DFT results

[LAK with a full core hole on r²SCAN geometries] amorphous InGaZnO₄, O atom (of a hydroxyl; neighbours Zn at 2.04 Å (which has 4 O), Zn at 2.09 Å (5 O), In at 2.15 Å (6 O); H at 0.987 Å; 0.99 Å from the defect) at interstitial H (charge +1; as a hydroxyl; nearest metals Zn at 2.4 Å, Zn at 2.5 Å, Zn at 2.6 Å, In at 2.7 Å and Zn at 2.9 Å) (remark: such values missed their lab check; a learned potential made the glass; includes a lasting rearrangement of the glass): O K-edge absorption onset shift relative to the same atom without the defect = 2.01 eV, O K-edge XANES centroid shift (same atom, with defect minus without) = 0.93 eV